Computed values

Within MACE-MPA-0 (machine-learned potential), Pb$_{2}$GaNbO$_{6}$ in P4/mmm, No. 123 is found to have an elastic constant C$_{44}$ of 65.24 GPa, a Poisson's ratio (Hill) of 0.301, an aggregate compressional wave velocity V$_{P}$ of 5.526 km/s, a transverse sound velocity v$_{t}$ of the polycrystalline aggregate of 2.948 km/s and a Debye temperature Θ$_{D}$ from the average sound velocity of 414.7 K.

Ca2GeSe3 in P-3m1 was studied in DFT-PBEsol, where its cell volume per atom equals 24.3 Å³/atom.

Within DFT-PBEsol, MgZnTe2 in I-42d (-0.5% biaxial strain in the (110) plane) is found to have a frequency of the lowest Γ-point optical mode (negative values denote imaginary frequencies) of 50.00 cm-1.

Within DFT (LDA), Sr$_{2}$Au$_{2}$ZnSi$_{5}$ in Amm2, No. 38 (-1% strain applied along the [100] axis) is found to have a cell volume per atom of 18.9 Å³/atom.

half-Heusler LiCdAs in F-43m was studied in PET-OMAD-S (machine-learned potential), where its cell volume per atom equals 20.2 Å³/atom.

PbFBr in P4/nmm, No. 129 was studied in RS-DDH, where its calculated energy band gap equals 4.07 eV.

Within MACE-MPA-0 (machine-learned potential), MgAuO$_{2}$ in C2/m, No. 12 is found to have a cell volume per atom of 12.3 Å³/atom.

PbTiO3 in R3m (on the lattice of PbHfO3) was studied in TASK, where its calculated energy band gap equals 3.53 eV.